First-principles data

At the HSE level, Fe on Si's site in diamond cubic Si (Fd-3m) (remark: less sure for a partly filled d or f shell; this method missed its lab check) shows a donor level (0/+) above E$_{v}$ of 0.14 eV and a donor level (0/+) below E$_{c}$ of 1.00 eV. In the lab, Si (Fd-3m) shows a defect level above the valence band of 0.4 eV (for Fe, donor) and a defect level below the conduction band of 0.75 eV (for Fe, donor, optical absorption or photoconductivity).
At the optB88-vdW//rev-vdW-DF2 level, the reaction AlI* → Al* + I* on Al/Cu-terminated θ-CuAl2(101) (remark: this method puts whole depositions too far uphill) shows a ΔE$_{rxn}$ (species adsorbed separately) of -0.16 eV.
At the GGA-PBEsol level, Be+Zr co-substituted GaN in the zinc blende structure (cation site fractions: Be 8.33%, Zr 8.33%) (stress-free, one quasi-random Ga40Be4Zr4N48 cell) (remark: not checked against measurements) shows an energy above the wurtzite phase of 6.7 meV per formula unit.
At the PBEsol on HSE06 geometries level, a hydrogen–calcium defect pair (H$_{\mathrm{i}}$–Ca$_{\mathrm{Zr}}$) in monoclinic ZrO$_{2}$ (charge 0, spin 1/2, about C1 symmetry, nucleus: Ca with 1 H at 2.21 Å and 7 O at 2.22 to 2.50 Å, part of the defect, 2.5 Å from the atom with the most spin) (remark: this charge is never the stable one; the isotropic part lacks core polarization) shows an isotropic ⁴³Ca hyperfine coupling a of 0.72 MHz and an anisotropic ⁴³Ca hyperfine constant b (A∥ = a + 2b) of -0.99 MHz.
According to r2SCAN+rVV10 on rescaled rev-vdW-DF2 geometries, Rh in place of one Si atom 1.5 Å below the Si-terminated IrSi(011) surface (axes b < a < c) (remark: the same calculation in rev-vdW-DF2 missed its lab check on pure metals; a whole plane shifted sideways, so it may depend on the slab's size; reference state: a whole plane shifted sideways, so it may depend on the slab's size) has a segregation energy relative to the equivalent site 4.5 Å below the surface (negative if this site is favored) of -0.45 eV.
According to r2SCAN+rVV10//rev-vdW-DF2, the splitting of adsorbed RhF into rhodium and fluorine adatoms on the (111) face of rhodium already covered with 11.9 zinc atoms per square nanometer (1.01 nm² cell) (remark: the same calculation in rev-vdW-DF2 missed its lab check on clean surfaces' barriers; the surface itself rearranges; the layer rearranges into a higher form than its reference, and a lower one may exist; the slab's lower magnetic state isn't used) has an activation energy of the reverse reaction from the separately adsorbed products of 0.06 eV.
At the r2SCAN on HSE06 geometries level, S on As's site next to a vacancy of Ga in zinc-blende GaAs (F-43m) (charge 0, spin 1, about Cs symmetry, nucleus: Ga with 4 As at 2.44 to 2.47 Å, 2.44 Å from the atom with the most spin, mean of 2 alike) (remark: the ground state is unsure; the isotropic part lacks core polarization; in a test radical the isotropic part was over 25% off the all-electron value) shows a ⁶⁹Ga isotropic hyperfine coupling of -19.6 MHz and a Ga-69 dipolar hyperfine constant A$_{dip}$ (A∥ = A$_{iso}$ + 2A_dip) of 1.74 MHz.
According to HSE, C on O's site with added F near the interface of amorphous HfO2 on amorphous InGaZnO4 (0.9 Å into the amorphous InGaZnO4 from interface 1) (remark: one site in one model; includes a wider rearrangement of the stack; its depth differs with its charge; an unsure charge correction; not checked against measurements) has a passivation reaction energy referenced to F$_{2}$ molecules, with the Fermi level at mid-gap of amorphous InGaZnO$_{4}$ (negative = exothermic) of -3.88 eV and a ΔE$_{pass}$ for HF → passivated defect + 1/2 H$_{2}$, E$_{F}$ at midgap of a-InGaZnO$_{4}$ (negative = exothermic) of -0.97 eV.
At the HSE level, a vacancy–scandium defect pair (Va$_{\mathrm{O}}$–Sc$_{\mathrm{Hf}}$) in ordered Hf$_{0.5}$Zr$_{0.5}$O$_{2}$ (No. 7) (polar orthorhombic phase, Hf and Zr in alternate (001) planes, charge +2, spin 1/2, on the O site with 2 Hf and 1 Zr at a mean 2.11 Å, about C1 symmetry, nucleus: O with 1 Hf at 2.06 Å, 1 Sc at 2.10 Å and 1 Zr at 2.20 Å, 2.72 Å from the atom with the most spin) shows a ¹⁷O Fermi contact term of -4.20 MHz, an A$_{dip}$(¹⁷O) (A∥ = A$_{iso}$ + 2A_dip) of -4.45 MHz, a spin density integrated over the atom's Voronoi cell of 0.023 electrons, a s contribution to the site's PAW-sphere spin magnetisation of 0.001 electrons and a p-orbital spin population in the atom's PAW sphere of 0.022 electrons.
At the r²SCAN level, an O atom (neighbours Zn at 1.89 Å (which has 4 O), In at 2.06 Å (5 O), In at 2.16 Å (4 O), In at 2.45 Å (6 O); 2.31 Å from the defect) at an O vacancy holding one H (charge +1; as H on metal; the missing O was bonded to 3 In; nearest metals In at 2.1 Å, In at 2.3 Å, In at 2.4 Å, Zn at 3.1 Å and In at 3.8 Å) in amorphous indium-zinc oxide (5:1 In:Zn) (remark: not checked against measurements; a learned potential made the glass; without the cell's charged background, about 0.2 eV higher per unit of positive charge; with the core hole its sign may differ) shows an initial-state O 1s core-level binding energy shift relative to the O average in the defect-free film of 0.69 eV and an initial-state O 1s core-level binding energy shift relative to the same atom in the defect-free structure of 0.67 eV.
According to ωB97M-V//r2SCAN+rVV10, WF$_{6}$/α-cristobalite SiO$_{2}$(101) with 4.9 OCH$_{3}$ nm⁻² (coverage 0.61 per nm², intact) (remark: not checked against measurements) has an E$_{ad}$ (negative values indicate attraction to the surface) of -0.36 eV.
According to CCSD(T)//ωB97X-D3(BJ), gaseous InCl3(CO) (name: carbonyltrichloroindium) (remark: not checked against measurements) has an EA_ad (anion is a loosely bound fragment complex) of 2.11 eV and a vertical detachment energy of the anion (weakly bound fragments) of 3.47 eV.
At the r2SCAN+rVV10 level, the reaction Ge-Se + NH3 → Ge-NH2 + H-Se of one molecule with one Ge-Se bond in glassy GeSe$_{2}$ (at one 2.4 Å bond picked for a low product, with the attacked Ge bonded to 4 Se, and the leaving Se to 1 Se and 1 Ge at an angle of 108° to the bond) (remark: a learned potential made the glass) shows a ZPE(pre-reaction complex) − ZPE(free molecule) − ZPE(empty glass) of 0.11 eV and a ZPE(products) − ZPE(free reactant molecule) − ZPE(empty glass) of -0.02 eV.
At the BEEF-vdW on rescaled rev-vdW-DF2 geometries level, outward diffusion of H at the stepped Ir(211) surface (the most weakly bound atom of an adsorbed layer of 15.1 H atoms/nm² (11 per cell), with the others left on the surface, from its most stable site 2.15 to 4.3 Å deep to that up to 2.15 Å deep) (remark: not checked against measurements; not the effective barrier, as the route passes a lower minimum that would trap the atom) shows an E$_{TS}$ − E$_{IS}$ without zero-point energy of 0.20 eV.
At the optB88-vdW//rev-vdW-DF2 level, the splitting of surface-bound SiHCl$_{3}$ into adsorbed SiCl$_{3}$ and one hydrogen adatom on the silicon-terminated (110) face of Mo$_{3}$Si precovered with 8.9 carbon atoms per square nanometer (1.35 nm² cell) (remark: the same calculation in rev-vdW-DF2 missed its lab check on clean surfaces' barriers; the surface itself rearranges; may include a further rebuilding of the surface) shows an energy barrier for the surface reaction from the adsorbed initial state of 0.63 eV.
At the r²SCAN level, a Zn atom (bonded to 4 O; 2.36 Å from the defect) at interstitial H (charge +1; as a hydroxyl; nearest metals Zn at 2.2 Å, Zn at 2.4 Å, Zn at 2.5 Å, Zn at 2.6 Å and Zn at 3.0 Å) in amorphous indium-zinc oxide (1:5 In:Zn) (remark: not checked against measurements; a learned potential made the glass; includes a lasting rearrangement of the glass; without the cell's charged background, about 0.2 eV higher per unit of positive charge; with the core hole its sign may differ) shows an initial-state Zn 1s core-level binding energy shift relative to the Zn average in the defect-free film of -0.05 eV and an initial-state Zn 1s core-level binding energy shift relative to the same atom in the defect-free structure of -0.23 eV.